According to DFT-HSE06, Cs4CuGaTe4 in P-42m, No. 111 has a computed least direct gap of 2.36 eV.